Relaxed structures from a DFT study of Sn on B's site beside O on N's site in free-standing monolayer h-BN

They can include metastable forms and reference structures, such as a clean host or a free molecule. Learned potentials proposed many of the starting structures, and made any amorphous part.

A slab (B80N80OSn, charge +2, net moment 2 μB), relaxed in r2SCAN+rVV10:
162
Lattice="22.4948 0 0 -11.2474 19.4811 0 0 0 16" pbc="T T F"
B 0.001 8.662 6.845
B 2.501 8.662 6.85
N -4.999 10.102 6.847
N -2.5 10.104 6.826
N 0.001 10.105 6.819
N 2.501 10.104 6.825
N 5 10.102 6.846
B -3.75 10.823 6.832
B -1.25 10.826 6.816
B 1.251 10.826 6.816
B 3.751 10.823 6.832
N -3.75 12.268 6.834
N -1.25 12.269 6.813
N 1.251 12.269 6.813
N 3.751 12.268 6.834
B -2.5 12.99 6.827
B 0.001 12.99 6.815
B 2.501 12.99 6.827
N -2.502 14.434 6.842
N 0.001 14.434 6.828
N 2.503 14.434 6.842
B -1.251 15.156 6.843
B 1.252 15.156 6.843
B 9.996 0.002 6.912
B 12.5 0.002 6.912
N 9.996 1.443 6.925
N 12.5 1.443 6.926
B 8.745 2.164 6.945
B 11.248 2.163 6.923
B 13.751 2.164 6.947
N 8.745 3.606 6.94
N 11.248 3.606 6.922
N 13.751 3.606 6.941
B 9.997 4.328 6.922
B 12.499 4.328 6.923
N 4.997 5.769 6.94
N 7.497 5.77 6.921
N 9.998 5.77 6.909
N 12.498 5.77 6.91
N 14.999 5.77 6.923
N 17.499 5.769 6.942
B -3.752 6.498 6.92
B -1.252 6.503 6.922
B 1.253 6.503 6.921
B 3.753 6.498 6.918
B 6.248 6.492 6.911
B 8.748 6.491 6.905
B 11.248 6.49 6.903
B 13.748 6.491 6.906
B 16.248 6.492 6.913
N -3.749 7.939 6.872
N -1.25 7.941 6.864
N 1.251 7.941 6.863
N 3.751 7.939 6.87
N 6.249 7.935 6.88
N 8.748 7.934 6.891
N 11.248 7.934 6.897
N 13.748 7.934 6.892
N 16.247 7.935 6.881
B -5 8.659 6.864
B -2.5 8.662 6.85
B 5.001 8.659 6.863
B 7.499 8.655 6.881
B 9.997 8.655 6.896
B 12.499 8.655 6.896
B 14.997 8.655 6.882
N 7.499 10.099 6.879
N 9.998 10.098 6.91
N 12.498 10.098 6.91
N 14.997 10.099 6.88
B -6.248 10.821 6.866
B 6.249 10.821 6.865
B 8.75 10.82 6.91
B 11.248 10.817 6.933
B 13.746 10.82 6.91
N -6.249 12.264 6.881
N 6.25 12.264 6.881
N 8.75 12.263 6.949
N 13.746 12.263 6.949
B -5.001 12.988 6.865
B 5.002 12.988 6.865
B 7.499 12.981 6.936
B 14.997 12.981 6.936
N -5.002 14.432 6.889
N 5.003 14.432 6.89
B -3.751 15.153 6.875
B 3.752 15.153 6.876
N -3.753 16.598 6.902
N -1.25 16.598 6.865
N 1.252 16.598 6.866
N 3.754 16.598 6.903
B -2.5 17.319 6.893
B 0.001 17.318 6.874
B 2.501 17.319 6.894
N -2.502 18.762 6.918
N 0.001 18.761 6.896
N 2.503 18.762 6.919
B 7.496 0 6.961
B 15 0 6.962
N 7.491 1.444 6.976
N 15.005 1.444 6.978
B 6.241 2.166 7.025
B 16.255 2.166 7.027
N 6.244 3.606 6.997
N 16.252 3.606 6.999
B 2.509 4.345 7.05
B 4.997 4.328 7.003
B 7.496 4.327 6.95
B 15 4.327 6.952
B 17.499 4.328 7.005
N -2.5 5.778 6.954
N 0.001 5.781 6.96
N 2.501 5.778 6.953
N 11.248 12.261 6.99
B 9.999 12.981 7.017
B 12.497 12.981 7.017
N -7.498 14.424 6.985
N 7.5 14.424 6.986
B -6.25 15.148 6.956
B 6.251 15.148 6.957
N -6.253 16.595 7.005
N 6.254 16.595 7.006
B -5.001 17.32 6.961
B 5.002 17.32 6.962
N -5.003 18.761 6.991
N 5.004 18.762 6.993
B 5.001 0.001 7.087
B 17.495 0.001 7.089
N 4.985 1.444 7.11
N 17.511 1.444 7.112
N -1.251 3.628 7.132
N 1.252 3.628 7.131
N 3.743 3.605 7.084
N 18.753 3.605 7.086
B -2.508 4.345 7.051
B 0.001 4.354 7.073
N 10 14.424 7.127
N 12.496 14.424 7.126
B 8.747 15.136 7.103
B 13.749 15.136 7.102
B -7.495 17.309 7.138
B 7.497 17.309 7.139
B 3.736 2.166 7.19
B 18.76 2.166 7.192
B 11.248 15.143 7.239
N -8.743 16.575 7.208
N 8.744 16.575 7.208
N -7.493 18.758 7.184
N 7.494 18.758 7.185
B -1.257 2.222 7.345
B 1.258 2.222 7.344
N 2.472 1.444 7.383
N 20.024 1.444 7.385
B -8.728 19.46 7.448
N 11.248 16.577 7.469
B -9.97 17.281 7.49
B 9.971 17.281 7.491
B 8.729 19.459 7.45
O 0.001 1.604 7.557
N -9.868 18.675 7.818
N 9.869 18.675 7.82
Sn 0.001 0.016 9.187

A slab (B80N80OSn, charge +1, net moment 1 μB), relaxed in r2SCAN+rVV10:
162
Lattice="22.4948 0 0 -11.2474 19.4811 0 0 0 16" pbc="T T F"
N -2.5 10.104 6.848
N 0.001 10.104 6.839
B -1.25 10.826 6.838
B 1.251 10.826 6.838
N -1.25 12.269 6.832
N 1.251 12.269 6.832
B -2.501 12.99 6.846
B 0.001 12.991 6.831
B 2.502 12.989 6.846
N 0.001 14.434 6.836
B -1.25 15.155 6.848
B 1.251 15.155 6.847
B 9.998 0.001 6.899
B 12.498 0.001 6.897
B 15 0.001 6.946
N 9.996 1.443 6.914
N 12.5 1.443 6.912
B 8.745 2.164 6.939
B 11.248 2.164 6.914
B 13.751 2.164 6.934
N 8.746 3.606 6.941
N 11.248 3.606 6.921
N 13.75 3.606 6.936
B 9.998 4.327 6.927
B 12.498 4.327 6.924
N 7.497 5.769 6.937
N 9.998 5.769 6.926
N 12.498 5.769 6.923
N 14.999 5.769 6.931
N 17.499 5.769 6.946
B -3.752 6.499 6.928
B -1.252 6.503 6.929
B 1.253 6.503 6.931
B 3.754 6.5 6.933
B 6.25 6.492 6.931
B 8.748 6.491 6.927
B 11.248 6.491 6.924
B 13.748 6.491 6.923
B 16.246 6.492 6.925
N -3.75 7.939 6.887
N -1.25 7.941 6.878
N 1.251 7.941 6.88
N 3.751 7.939 6.892
N 6.249 7.935 6.908
N 8.748 7.934 6.924
N 11.248 7.933 6.93
N 13.748 7.934 6.92
N 16.247 7.935 6.903
B -5 8.659 6.887
B -2.501 8.662 6.868
B 0.001 8.664 6.863
B 2.503 8.662 6.871
B 5.001 8.659 6.891
B 7.5 8.656 6.915
B 9.999 8.654 6.934
B 12.497 8.654 6.933
B 14.996 8.656 6.911
N -5 10.101 6.876
N 2.501 10.104 6.85
N 5.001 10.101 6.879
N 7.5 10.099 6.92
N 14.996 10.099 6.917
B -3.75 10.825 6.859
B 3.752 10.825 6.861
B 6.251 10.82 6.902
B 16.245 10.821 6.9
N -6.25 12.264 6.915
N -3.751 12.268 6.86
N 3.752 12.268 6.86
N 6.251 12.264 6.915
B -5 12.986 6.892
B 5.001 12.986 6.892
N -5.002 14.431 6.909
N -2.502 14.434 6.854
N 2.503 14.434 6.852
N 5.003 14.431 6.907
B -3.751 15.154 6.886
B 3.752 15.154 6.884
N -3.753 16.598 6.903
N -1.251 16.598 6.862
N 1.252 16.598 6.86
N 3.754 16.598 6.899
B -2.501 17.318 6.888
B 0.001 17.319 6.866
B 2.502 17.318 6.885
N -2.502 18.761 6.908
N 0.001 18.761 6.882
N 2.503 18.761 6.904
B 7.496 0.001 6.951
N 7.491 1.444 6.967
N 15.005 1.444 6.961
B 6.242 2.165 7.019
B 16.253 2.165 7.012
N 6.244 3.606 6.998
N 16.252 3.606 6.991
B -2.509 4.345 7.046
B 4.998 4.328 7.008
B 7.497 4.328 6.956
B 14.999 4.328 6.95
B 17.498 4.328 7.001
N -2.5 5.778 6.957
N 0.001 5.781 6.964
N 2.501 5.778 6.961
N 4.997 5.769 6.953
N 9.999 10.097 6.956
N 12.497 10.097 6.955
B 8.749 10.818 6.954
B 11.248 10.818 6.98
B 13.747 10.818 6.952
N 8.75 12.263 6.992
N 11.248 12.26 7.038
N 13.746 12.263 6.991
B 7.499 12.982 6.971
B 14.996 12.982 6.971
N -7.499 14.424 7.012
N 7.5 14.424 7.011
B -6.251 15.148 6.974
B 6.252 15.147 6.972
N -6.253 16.595 7.01
N 6.254 16.595 7.007
B -5 17.318 6.961
B 5.001 17.318 6.957
N -5.003 18.761 6.983
N 5.004 18.761 6.978
B 5 0 7.077
B 17.496 0 7.072
N 4.985 1.444 7.101
N 17.511 1.444 7.095
N -1.252 3.628 7.121
N 1.253 3.628 7.123
N 3.743 3.605 7.082
N 18.753 3.605 7.076
B 2.51 4.345 7.05
B 0.001 4.354 7.068
B 10 12.98 7.06
B 12.496 12.98 7.06
B 8.746 15.135 7.125
B 13.75 15.136 7.127
B -7.496 17.31 7.139
B 7.497 17.31 7.136
B 3.737 2.165 7.183
B 18.759 2.165 7.177
N 10 14.423 7.162
N 12.496 14.423 7.162
N -8.743 16.576 7.217
N 8.744 16.576 7.216
N -7.493 18.759 7.175
N 7.494 18.758 7.171
B -1.258 2.22 7.329
B 1.259 2.22 7.331
B 11.248 15.144 7.272
N 2.473 1.443 7.374
N 20.023 1.443 7.37
B -8.726 19.457 7.446
B 8.727 19.457 7.443
O 0 1.602 7.532
N 11.248 16.579 7.491
B -9.971 17.283 7.503
B 9.971 17.283 7.502
N -9.864 18.677 7.826
N 9.865 18.677 7.824
Sn 0.001 0.025 9.169

A slab (B80N80OSn), relaxed in r2SCAN+rVV10:
162
Lattice="22.4948 0 0 -11.2474 19.4811 0 0 0 16" pbc="T T F"
N 0 10.102 6.843
N 2.5 10.102 6.847
B -1.25 10.824 6.844
B 1.251 10.824 6.836
N -1.25 12.266 6.826
N 1.25 12.266 6.825
B -2.501 12.988 6.84
B 0 12.988 6.821
B 2.501 12.988 6.846
N -2.501 14.431 6.836
N 0 14.431 6.82
B -1.251 15.152 6.829
B 1.251 15.153 6.84
N -1.25 16.596 6.838
B 7.495 -0.001 6.907
B 9.997 -0.001 6.876
B 12.499 -0.001 6.906
N 7.491 1.443 6.927
N 9.996 1.443 6.892
N 12.5 1.443 6.924
B 8.744 2.163 6.909
B 11.248 2.163 6.911
N 8.746 3.606 6.916
N 11.248 3.607 6.921
B 7.496 4.327 6.933
B 9.997 4.328 6.916
B 12.498 4.328 6.944
N 2.501 5.776 6.946
N 4.997 5.769 6.929
N 7.497 5.771 6.918
N 9.997 5.771 6.92
N 12.498 5.771 6.946
B 1.252 6.499 6.927
B 3.752 6.497 6.914
B 6.249 6.493 6.91
B 8.748 6.493 6.917
B 11.248 6.493 6.935
N -3.75 7.938 6.931
N -1.25 7.938 6.9
N 1.25 7.938 6.878
N 3.75 7.938 6.878
N 6.249 7.936 6.894
N 8.748 7.936 6.921
N 11.247 7.936 6.947
B -5.001 8.66 6.93
B -2.501 8.66 6.898
B 0 8.661 6.871
B 2.501 8.66 6.865
B 5.001 8.66 6.881
B 7.5 8.659 6.912
B 9.998 8.659 6.947
N -5 10.101 6.909
N -2.5 10.102 6.868
N 5 10.102 6.879
N 7.5 10.102 6.93
B -6.251 10.823 6.931
B -3.751 10.824 6.88
B 3.751 10.824 6.862
B 6.251 10.824 6.914
N -6.25 12.265 6.933
N -3.75 12.266 6.865
N 3.751 12.266 6.867
N 6.25 12.265 6.939
B -5.001 12.987 6.896
B 5.001 12.988 6.912
N -5.001 14.429 6.896
N 2.501 14.431 6.853
N 5.001 14.43 6.935
B -3.752 15.152 6.864
B 3.752 15.152 6.901
N -3.752 16.595 6.867
N 1.251 16.596 6.857
N 3.752 16.595 6.923
B -5.003 17.315 6.924
B -2.502 17.316 6.855
B 0 17.317 6.854
B 2.502 17.316 6.899
N -5.001 18.759 6.936
N -2.501 18.76 6.869
N 0 18.76 6.873
N 2.502 18.76 6.925
B 15 -0.001 6.983
N 15.003 1.443 7.007
B 6.239 2.162 6.989
B 13.751 2.163 6.966
N 6.244 3.606 6.973
N 13.749 3.606 6.972
B 2.508 4.34 7.036
B 4.997 4.326 6.985
B 14.999 4.327 7.001
N -2.501 5.776 6.999
N 0 5.776 6.969
N 14.998 5.77 6.981
N 17.498 5.769 7.006
B -3.753 6.497 6.978
B -1.252 6.499 6.953
B 13.747 6.493 6.96
B 16.246 6.492 6.979
N 13.747 7.936 6.958
N 16.246 7.935 6.952
B 12.497 8.659 6.963
B 14.995 8.659 6.954
N 9.998 10.101 6.982
N 12.497 10.101 6.991
N 14.995 10.101 6.955
B 8.75 10.825 6.98
B 11.247 10.825 7.02
B 13.745 10.825 6.99
N 8.751 12.267 7.034
N 13.745 12.267 7.029
B 7.5 12.987 7.01
B 14.995 12.987 6.993
N -7.499 14.427 7.021
B -6.252 15.15 6.964
B 6.251 15.15 7.016
N -6.25 16.592 6.985
B 5.003 17.315 6.998
N 5 18.76 7.024
B -6.25 19.476 7.044
N 4.987 1.443 7.077
B 16.255 2.162 7.074
N -1.253 3.623 7.145
N 1.254 3.623 7.112
N 3.743 3.604 7.064
N 16.25 3.606 7.054
N 18.752 3.604 7.141
B 0 4.344 7.072
B 17.498 4.326 7.065
B 19.986 4.341 7.093
N 11.248 12.265 7.094
B 10 12.991 7.121
B 12.495 12.991 7.114
N 7.499 14.427 7.061
N 6.249 16.592 7.057
B -7.498 17.308 7.131
B 6.249 19.476 7.133
N 17.508 1.443 7.166
B 3.736 2.159 7.173
N 10 14.429 7.239
N 12.496 14.43 7.223
B -8.747 15.146 7.157
B 8.747 15.146 7.194
N -8.74 16.579 7.245
B 7.498 17.308 7.202
N -7.485 18.755 7.157
N 7.485 18.755 7.239
B 1.264 2.209 7.323
B 18.76 2.159 7.25
N 8.741 16.579 7.297
N 2.48 1.441 7.384
N 20.019 1.441 7.444
B -1.261 2.21 7.355
B 11.249 15.16 7.362
O 0.003 1.594 7.503
B -8.717 19.441 7.492
N 11.251 16.587 7.619
B -9.956 17.298 7.6
B 9.963 17.297 7.632
B 8.722 19.441 7.555
N -9.831 18.683 7.913
N 9.843 18.681 7.956
Sn 0.024 0.063 9.18

A slab (B80N80OSn, charge +1, net moment 1 μB), relaxed in HSE06:
162
Lattice="22.4557 0 0 -11.2278 19.4472 0 0 0 16" pbc="T T F"
N -3.743 7.925 6.849
B -4.992 8.645 6.841
B -2.497 8.65 6.84
N -4.99 10.084 6.83
N -2.495 10.087 6.822
N 0.001 10.089 6.829
N 2.497 10.087 6.845
B -3.744 10.807 6.826
B -1.248 10.809 6.823
B 1.25 10.809 6.834
B 16.217 10.801 6.846
N -3.744 12.247 6.835
N -1.247 12.249 6.827
N 1.25 12.249 6.837
B -2.496 12.969 6.838
B 0.001 12.97 6.837
B 9.979 0.001 6.934
B 12.476 0.001 6.931
N 9.977 1.44 6.942
N 12.479 1.441 6.935
B 11.227 2.16 6.931
B 13.726 2.16 6.945
N 11.228 3.598 6.921
N 13.727 3.599 6.927
B 9.98 4.318 6.923
B 12.476 4.318 6.911
B 14.971 4.32 6.927
N -2.495 5.77 6.929
N 7.483 5.758 6.929
N 9.98 5.757 6.903
N 12.477 5.757 6.89
N 14.973 5.758 6.893
N 17.469 5.759 6.909
B -3.747 6.49 6.892
B -1.25 6.497 6.911
B 1.253 6.497 6.928
B 3.748 6.489 6.932
B 6.239 6.48 6.922
B 8.733 6.477 6.904
B 11.228 6.476 6.887
B 13.723 6.478 6.879
B 16.217 6.481 6.881
N -1.247 7.929 6.858
N 1.249 7.929 6.873
N 3.744 7.925 6.885
N 6.238 7.919 6.89
N 8.733 7.917 6.887
N 11.228 7.916 6.877
N 13.724 7.917 6.862
N 16.219 7.919 6.852
B 2.499 8.649 6.865
B 4.993 8.643 6.878
B 7.487 8.637 6.884
B 9.981 8.635 6.882
B 12.476 8.635 6.87
B 14.97 8.639 6.852
B 0.001 8.652 6.85
N 4.992 10.083 6.864
N 7.486 10.078 6.883
N 9.981 10.076 6.893
N 12.476 10.076 6.881
N 14.971 10.079 6.853
B 3.746 10.806 6.855
B 6.24 10.799 6.879
B 8.734 10.793 6.903
B 11.229 10.792 6.907
B 13.723 10.795 6.881
N -6.238 12.242 6.866
N 3.746 12.247 6.862
N 6.239 12.24 6.899
N 8.734 12.236 6.942
N 13.723 12.237 6.918
B -4.992 12.964 6.863
B 2.498 12.968 6.856
B 4.993 12.963 6.892
B 7.486 12.952 6.944
B 14.971 12.955 6.914
N -4.994 14.407 6.895
N -2.497 14.41 6.86
N 0.001 14.41 6.854
N 2.5 14.41 6.875
N 4.996 14.407 6.922
B -3.745 15.128 6.891
B -1.248 15.129 6.867
B 1.249 15.129 6.874
B 3.746 15.127 6.91
N -3.748 16.57 6.924
N -1.249 16.57 6.892
N 1.251 16.57 6.896
N 3.75 16.57 6.938
B -2.497 17.289 6.918
B 0 17.289 6.902
B 2.497 17.289 6.924
N -2.5 18.729 6.943
N 0 18.729 6.92
N 2.501 18.729 6.942
B 7.481 0.001 6.985
B 14.973 0.002 6.977
N 7.475 1.441 6.997
N 14.981 1.441 6.977
B 6.23 2.161 7.044
B 8.729 2.16 6.962
B 16.224 2.163 7.009
N 6.232 3.599 7.015
N 8.729 3.599 6.95
N 16.225 3.599 6.971
N 18.722 3.6 7.046
B -2.504 4.343 7.021
B 4.99 4.322 7.02
B 7.484 4.319 6.963
B 17.466 4.323 6.971
N 0.001 5.775 6.959
N 2.497 5.77 6.964
N 4.988 5.759 6.955
N 11.229 12.233 6.959
B 9.982 12.947 6.993
B 12.476 12.949 6.981
N -7.486 14.398 6.967
N 7.487 14.395 6.999
B -6.239 15.121 6.955
B 6.241 15.118 6.982
N -6.245 16.567 7.011
N 6.247 16.567 7.03
B -4.993 17.288 6.981
B 4.992 17.288 6.992
N -5 18.73 7.016
N 5 18.73 7.016
B 4.987 0.001 7.102
B 17.465 0.004 7.091
N 4.972 1.442 7.127
N 17.485 1.442 7.089
B 18.726 2.167 7.145
N -1.248 3.628 7.114
N 1.249 3.626 7.138
N 3.734 3.6 7.1
B 2.506 4.342 7.06
B 0.002 4.355 7.071
N 9.982 14.39 7.094
N 12.475 14.391 7.081
B 8.732 15.095 7.095
B 13.726 15.103 7.07
B -7.483 17.278 7.129
B 7.484 17.275 7.142
B 3.73 2.164 7.2
B 11.231 15.099 7.18
N -8.73 16.544 7.18
N 8.731 16.541 7.199
N -7.492 18.727 7.182
N 7.493 18.728 7.179
N 19.997 1.445 7.322
B -1.25 2.23 7.325
N 2.46 1.443 7.382
B 1.254 2.227 7.353
N 11.23 16.537 7.381
B 9.968 17.222 7.413
B 12.499 17.241 7.424
B -8.724 19.429 7.418
B 8.717 19.444 7.375
O -0.005 1.614 7.584
N 9.869 18.635 7.748
N -9.884 18.639 7.753
Sn -11.202 19.432 9.178

A slab (B80N80OSn), relaxed in HSE06:
162
Lattice="22.4557 0 0 -11.2278 19.4472 0 0 0 16" pbc="T T F"
N -2.495 10.084 6.832
N 0.001 10.084 6.848
B -3.744 10.806 6.839
B -1.248 10.806 6.83
N -3.744 12.245 6.839
N -1.248 12.245 6.819
N 1.249 12.245 6.831
B -2.496 12.966 6.829
B 0.001 12.966 6.819
B 2.498 12.966 6.838
N -2.496 14.407 6.841
N 0.001 14.407 6.816
N 2.497 14.406 6.823
B -1.248 15.127 6.834
B 1.249 15.127 6.819
B 3.747 15.126 6.843
N 1.249 16.567 6.828
N 3.746 16.567 6.843
B 2.499 17.287 6.841
B 9.98 0 6.925
B 12.477 0 6.886
B 14.975 -0.001 6.899
N 12.478 1.441 6.919
N 14.979 1.441 6.931
B 13.728 2.159 6.931
N 13.726 3.6 6.95
N -2.495 5.766 6.944
N 14.973 5.76 6.94
N 17.469 5.759 6.928
B -3.745 6.486 6.91
B -1.248 6.488 6.931
B 16.219 6.481 6.918
N -3.743 7.924 6.868
N -1.247 7.924 6.878
N 1.249 7.925 6.921
N 16.218 7.922 6.896
B -4.992 8.645 6.87
B -2.496 8.645 6.856
B 0.001 8.646 6.88
B 2.498 8.646 6.926
B 14.97 8.644 6.923
N -4.991 10.084 6.858
N 2.497 10.085 6.889
N 4.992 10.084 6.94
N 14.969 10.084 6.924
B -6.24 10.805 6.892
B 1.249 10.806 6.854
B 3.745 10.805 6.898
N -6.239 12.245 6.905
N 3.745 12.245 6.868
N 6.24 12.243 6.934
B -4.992 12.966 6.878
B 4.994 12.965 6.889
N -4.992 14.406 6.901
N 4.993 14.404 6.873
B -3.745 15.127 6.882
B 6.242 15.124 6.934
N -3.745 16.567 6.912
N -1.248 16.568 6.855
B -2.497 17.287 6.898
B 0.001 17.287 6.852
B 4.996 17.285 6.897
N -2.496 18.728 6.935
N 0.001 18.728 6.882
N 2.498 18.728 6.864
N 4.994 18.727 6.915
B 7.483 -0.001 6.998
N 7.479 1.441 7.039
N 9.979 1.441 6.961
B 8.729 2.159 7.011
B 11.229 2.16 6.952
B 16.229 2.158 6.985
N 8.732 3.6 7.034
N 11.229 3.6 6.979
N 16.224 3.6 6.974
B -2.502 4.333 7.035
B 9.981 4.32 7.011
B 12.477 4.32 6.968
B 14.974 4.32 6.952
B 17.469 4.318 6.983
N 0.002 5.767 6.983
N 2.498 5.768 7.031
N 9.981 5.761 7.021
N 12.477 5.761 6.978
B 1.251 6.488 6.976
B 3.747 6.487 7.021
B 6.239 6.482 7.041
B 8.734 6.481 7.034
B 11.229 6.481 7.002
B 13.724 6.482 6.956
N 3.745 7.925 6.972
N 6.238 7.922 7.01
N 8.734 7.922 7.025
N 11.229 7.922 7.008
N 13.724 7.922 6.954
B 4.993 8.645 6.974
B 7.487 8.643 7.01
B 9.982 8.643 7.02
B 12.476 8.643 6.987
N 7.487 10.083 6.992
N 9.982 10.083 7.027
N 12.476 10.083 7.001
B 6.24 10.804 6.955
B 8.735 10.806 7.015
B 11.229 10.805 7.036
B 13.722 10.806 6.976
N 8.736 12.245 7.028
N 13.721 12.246 7.01
B -7.487 12.965 6.975
B 7.488 12.964 6.983
N -7.486 14.403 7.018
N 7.487 14.402 6.993
B -6.24 15.125 6.98
N -6.238 16.564 7.03
N 6.241 16.564 6.951
B -4.993 17.286 6.985
N -4.991 18.728 7.025
B 6.241 19.443 7.024
N 17.479 1.44 7.063
B 6.23 2.159 7.109
N -1.25 3.618 7.118
N 6.235 3.6 7.105
N 18.72 3.597 7.058
B 0.001 4.337 7.085
B 2.505 4.334 7.121
B 4.989 4.319 7.111
B 7.484 4.32 7.064
N 4.989 5.76 7.059
N 7.485 5.761 7.052
N 11.229 12.244 7.085
B 9.983 12.969 7.098
B 12.474 12.969 7.096
B 8.733 15.12 7.123
B 7.487 17.279 7.099
N 7.474 18.723 7.133
B -6.238 19.443 7.137
N 4.979 1.441 7.185
B 18.729 2.154 7.163
N 1.252 3.618 7.164
N 3.737 3.598 7.173
N 9.983 14.406 7.19
N 12.473 14.406 7.201
B -8.732 15.121 7.153
N 8.726 16.551 7.208
B -7.484 17.279 7.178
N -7.472 18.723 7.231
B -1.259 2.206 7.328
B 3.728 2.155 7.271
B 11.227 15.134 7.324
N -8.726 16.55 7.262
N 19.982 1.438 7.376
B 1.257 2.206 7.371
N 2.471 1.437 7.455
O -0.004 1.597 7.523
B 8.702 19.407 7.476
N 11.225 16.558 7.581
B -9.944 17.265 7.603
B 9.938 17.266 7.568
B -8.706 19.406 7.552
N -9.823 18.641 7.949
N 9.811 18.645 7.9
Sn 22.429 0.027 9.184

A slab (B80N80OSn, charge +2), relaxed in HSE06:
162
Lattice="22.4557 0 0 -11.2278 19.4472 0 0 0 16" pbc="T T F"
B 9.981 0.001 6.845
B 12.476 0.001 6.844
N -2.496 10.087 6.826
N 0 10.088 6.811
N 2.497 10.087 6.812
N 4.992 10.084 6.834
B -3.744 10.808 6.831
B -1.247 10.807 6.803
B 1.248 10.807 6.796
B 3.745 10.808 6.812
N -3.745 12.247 6.818
N -1.248 12.249 6.781
N 1.249 12.249 6.774
N 3.746 12.247 6.801
B -2.498 12.967 6.794
B 0 12.971 6.77
B 2.499 12.967 6.782
B 4.992 12.965 6.835
N -2.498 14.41 6.794
N 0.001 14.41 6.766
N 2.5 14.41 6.784
N 4.996 14.408 6.85
B -3.745 15.131 6.834
B -1.247 15.13 6.781
B 1.248 15.13 6.776
B 3.747 15.131 6.822
N -1.249 16.57 6.794
N 1.25 16.57 6.791
N 3.749 16.57 6.843
B -2.499 17.289 6.83
B 0.001 17.291 6.799
B 2.5 17.289 6.825
N 0.001 18.73 6.821
B 7.481 0.003 6.914
B 14.975 0.003 6.913
N 7.476 1.441 6.936
N 9.978 1.441 6.867
N 12.479 1.441 6.868
N 14.98 1.441 6.939
B 8.727 2.159 6.9
B 11.228 2.161 6.87
B 13.729 2.159 6.904
N 8.73 3.599 6.904
N 11.228 3.6 6.881
N 13.727 3.599 6.912
B 7.482 4.321 6.928
B 9.981 4.318 6.888
B 12.475 4.318 6.893
B 14.974 4.321 6.939
N 4.988 5.759 6.943
N 7.483 5.759 6.907
N 9.98 5.759 6.888
N 12.477 5.759 6.894
N 14.973 5.759 6.922
B -3.745 6.489 6.943
B 1.25 6.492 6.947
B 3.745 6.489 6.929
B 6.238 6.479 6.906
B 8.731 6.478 6.89
B 11.228 6.481 6.889
B 13.726 6.478 6.902
B 16.218 6.479 6.923
N -3.743 7.925 6.891
N -1.248 7.928 6.884
N 1.249 7.928 6.877
N 3.744 7.925 6.873
N 6.237 7.921 6.875
N 8.733 7.92 6.884
N 11.228 7.919 6.895
N 13.724 7.92 6.899
N 16.219 7.921 6.896
B -4.99 8.643 6.879
B -2.497 8.647 6.864
B 2.498 8.647 6.851
B 4.991 8.643 6.858
B 7.486 8.642 6.875
B 9.982 8.638 6.896
B 12.474 8.638 6.903
B 14.971 8.642 6.894
B 0 8.65 6.855
N -4.991 10.084 6.856
N 7.487 10.082 6.875
N 9.981 10.08 6.917
N 12.476 10.08 6.926
N 14.97 10.082 6.895
B 6.241 10.802 6.854
B 8.733 10.799 6.912
B 11.228 10.801 6.948
B 13.724 10.799 6.927
B 16.216 10.801 6.876
N -6.239 12.244 6.885
N 6.24 12.244 6.864
B -7.485 12.962 6.945
B -4.991 12.964 6.854
B 7.487 12.962 6.928
N -4.995 14.408 6.866
B -6.243 15.122 6.943
B 6.244 15.122 6.928
N -3.748 16.57 6.852
B -4.991 17.289 6.925
B 4.992 17.29 6.917
N -2.499 18.729 6.856
N 2.5 18.729 6.854
N 4.997 18.729 6.95
B 6.23 2.16 7.002
B 16.226 2.16 7.007
N 6.232 3.599 6.982
N 16.224 3.599 6.992
B 4.986 4.319 7.004
B 17.47 4.319 7.015
N -2.496 5.769 6.985
N 0 5.772 6.996
N 2.497 5.769 6.976
N 17.469 5.759 6.958
B -1.249 6.492 6.953
N 8.735 12.242 6.952
N 11.228 12.239 7.009
N 13.721 12.242 6.967
B 9.984 12.958 7.03
B 12.472 12.958 7.037
N -7.486 14.4 6.989
N 7.488 14.4 6.974
N -6.244 16.567 6.987
N 6.245 16.567 6.975
N -4.995 18.729 6.955
B 4.988 -0.001 7.069
B 17.469 -0.001 7.066
N 4.975 1.441 7.099
N 17.482 1.441 7.1
N 3.735 3.598 7.097
N 18.721 3.598 7.105
B -2.504 4.337 7.083
B 0 4.348 7.114
B 2.505 4.337 7.076
N 9.982 14.399 7.143
N 12.474 14.399 7.15
B 8.73 15.11 7.103
B 13.726 15.11 7.113
B -7.483 17.283 7.132
B 7.484 17.283 7.123
B 3.727 2.161 7.199
B 18.729 2.16 7.203
N -1.25 3.623 7.172
N 1.251 3.623 7.17
N -8.729 16.548 7.212
N 8.729 16.548 7.205
N -7.481 18.726 7.18
N 7.482 18.726 7.175
B 11.228 15.121 7.265
N 2.469 1.44 7.41
N 19.988 1.439 7.41
B -1.252 2.217 7.382
B 1.253 2.217 7.381
N 11.228 16.549 7.497
B -9.953 17.253 7.514
B 9.953 17.252 7.512
B -8.711 19.42 7.473
B 8.711 19.419 7.472
O 0.001 1.606 7.596
N -9.842 18.637 7.862
N 9.841 18.636 7.862
Sn 11.228 19.436 9.234
